Simulation summary

formula & symmetry & theory & magnetic moment per atom [Bohr magnetons per atom] \\
\hline
InGa2N3 & #169 & r²SCAN & 0.00 \\